Calculations on CdBr2 [P3m1] with rVV10 yield a cell volume per atom of 29.4 Å^3/atom.
With HSE06, we obtain for SrMgCo$_2$Si$_2$ [No. 164] (remark: doubtful) a formation energy from the elements of -0.32 eV per atom.